orthorhombic TaRuZnNi (Pmmm) by MACE-MPA-0 (machine-learned potential) → bulk modulus 207 GPa
trigonal Cs3FBr2 (P-3m1) by PBEsol → bulk modulus 15 GPa
cubic Ag3Sn (Pm-3m) by r2SCAN → bulk modulus 89 GPa
monoclinic La2AgAuIn2Ga4 (C2) by SevenNet-0 (machine-learned potential) → bulk modulus 70 GPa